Calculated properties

HSE06//r2SCAN+rVV10 predicts that Ge(110), each top Ge atom capped by one H, after adsorption of 8.8 H nm⁻² (1.36 nm² cell) (remark: a rebuilt layer, which a real surface needn't reach; r2SCAN+rVV10 missed its lab check on level shifts) has a modification-induced vacuum level shift, measured against the potential deep inside the slab of 0.08 eV.
HSE06//r2SCAN+rVV10 gives diamond(100)-(2×1), with one H on each dimer atom, after adsorbing 3.0 HF per nm² (1.01 nm² cell) (remark: a rebuilt layer, which a real surface needn't reach; r2SCAN+rVV10 missed its lab check on level shifts) a modification-induced vacuum level shift, measured against the potential deep inside the slab of 0.79 eV.
RPBE//r2SCAN+rVV10 predicts that Br-substituted bixbyite Y2O3(111) (initially bare, 6.2 O nm⁻² replaced, 2 Br for each) (1.94 nm² cell) (remark: a rebuilt layer, which a real surface needn't reach) has a modification-induced vacuum level shift, measured against the potential deep inside the slab of 2.36 eV.
rev-vdW-DF2//r2SCAN+rVV10 gives hydroxylated monoclinic ZrO2(001), with 7.5 bridging OH per nm², after replacing 3.7 OH per nm² by Cl (1.07 nm² cell) a modification-induced vacuum level shift, measured against the potential deep inside the slab of 0.79 eV.
RPBE//r2SCAN+rVV10 gives initially clean anatase TiO2(001) after adsorption of 5.5 HBr/nm² (1.28 nm² cell) (remark: a rebuilt layer, which a real surface needn't reach; the starting surface has a lower form) a modification-induced vacuum level shift, measured against the potential deep inside the slab of 1.32 eV.
rev-vdW-DF2//r2SCAN+rVV10 gives HF-exposed a-HfO2 (initially 6.7 OH/nm²), HF uptake 0.8 nm⁻² (1.20 nm² cell) (remark: a rebuilt layer, which a real surface needn't reach; one patch of a glass that a learned potential made) a modification-induced vacuum level shift, measured against the potential deep inside the slab of 0.10 eV.
HSE06//r2SCAN+rVV10 predicts that a hydroxylated tetragonal SrTiO3(001) surface with SrO termination in reconstructed form, carrying OH that bridge two Sr and lattice OH, after 6.6 HCl per nm² have adsorbed (1.21 nm² cell) (remark: a rebuilt layer, which a real surface needn't reach) has a modification-induced vacuum level shift, measured against the potential deep inside the slab of 2.12 eV.
r2SCAN+rVV10 predicts that OH-terminated MgO(111) (initial bridging hydroxyl density 13.1 nm⁻²) with 9.8 OH/nm² exchanged for Br (0.92 nm² cell) (remark: a rebuilt layer, which a real surface needn't reach) has a modification-induced vacuum level shift, measured against the potential deep inside the slab of 4.32 eV.